compound  symmetry  system  functional  remark  result
La2CoRhSi6  Amm2  -  DFT-PBEsol  -  mean density of states in a window of roughly ±0.4 eV centred on E_F 0.355 states/eV per atom; VRH shear modulus G 73.09 GPa; E_VRH 183.8 GPa; maximum phonon frequency at Γ (simulation cell) 398.2 cm^-1; ΔH_mix relative to LaCoSi₃ (I4mm) and LaRhSi₃ (I4mm) -1.510 meV/atom; VRH Poisson's ratio 0.257
Hf₃MgN₄  Pm3̄m, cubic  -  GAM  -  calculated energy band gap 0.00 eV
RhNi3  I4/mmm  on the lattice of CoNi3  hybrid DFT (HSE06)  -  net magnetization 0.95 Bohr magnetons per atom
AlB₄N₄P  R3m, rhombohedral  -  DFT-PBEsol  -  mean density of states in a window of roughly ±0.2 eV centred on E_F 0.051 states/eV per atom
Al₂Ga₃In₃Sb₈  R3m, rhombohedral  -  PET-OMAD-S (machine-learned potential)  -  minimum optical phonon frequency ω_min at the Γ point (imaginary modes negative) 20.37 cm^-1; mean κ_lat (T = 300 K) 7.785 W m⁻¹ K⁻¹; κ_L (⊥ c, 300 K) 8.944 W m⁻¹ K⁻¹; lattice contribution to the c-axis thermal conductivity at 300 K 5.468 W m⁻¹ K⁻¹; κ_l,avg (300 K, no isotope scattering) 7.849 W m⁻¹ K⁻¹
Li₂KF₃  Immm, orthorhombic  -  DFT-PBEsol  -  total (electronic + ionic) dielectric constant 7.5
MgLi₂H₄  I4/mmm, tetragonal  -  WC  -  average volume per atom 10.3 A^3/atom
ordered Mo₁.₅W₁.₅Pt  R32, rhombohedral  -  AM05  -  enthalpy of formation -0.07 eV per atom
sodalite-type Mg₄P₆N₁₂S  -  -  DFT (LDA)  doubtful: it includes the strain energy of another functional's geometry  enthalpy of formation -1.18 eV per atom
ordered Ga₂Te₁.₅Se₁.₅  P1, triclinic  pressure: 8 GPa  DFT-PBEsol  doubtful  total (electronic + ionic) dielectric constant 17.5
Al₂Cd₂ZnTe₆  P1, triclinic  -  DFT (r2SCAN)  -  average volume per atom 33.1 A^3/atom
Be₃MgS₂Te₂  R3m, rhombohedral  -  r2SCAN+rVV10  doubtful: it includes the strain energy of another functional's geometry  enthalpy of formation -0.76 eV per atom
Pb₂CdAs₂  R3̄m, rhombohedral  -  rVV10  without LO-TO splitting  top zone-centre optical mode 149 cm^-1
Al₃IrLa  I4mm, tetragonal  -  DFT-PBEsol  -  C33 167.8 GPa; C44 35.88 GPa; VRH Poisson's ratio 0.333; polycrystalline longitudinal sound velocity 4.623 km s⁻¹; transverse elastic wave velocity in the polycrystal 2.311 km s⁻¹; Θ_D (elastic) 285.3 K
AlTlPAs  Cm, monoclinic  -  hybrid DFT (HSE06)  -  average volume per atom 24.8 A^3/atom
CrK₂H₅  P4/mmm, tetragonal  -  DFT-PBEsol  not the ground state  bulk modulus 22 GPa